crystal; symmetry; method; m_h* (harmonic average over directions) [m_0]
Hg2Zn3S4Se; I-4m2; r²SCAN; 0.280